Simulation summary

barium zinc gallium silicide (BaZn2GaSi) (I4mm, no. 107); r²SCAN; magnitude of e²qQ/h at the Zn site 9.63 MHz; highest pure quadrupole resonance frequency of zinc 2.81 MHz; V_zz at the Ga nucleus 0.45 ×10²¹ V/m²; gallium electric field gradient (EFG) asymmetry parameter 0.00; magnitude of e²qQ/h at the Ga site 1.87 MHz; highest pure quadrupole resonance frequency of gallium 0.934 MHz
V2AsN (P63/mmc, no. 194); r²SCAN; magnitude of e²qQ/h at the As site 94.5 MHz; highest pure quadrupole resonance frequency of arsenic 47.3 MHz; V_zz at the N nucleus -0.01 ×10²¹ V/m²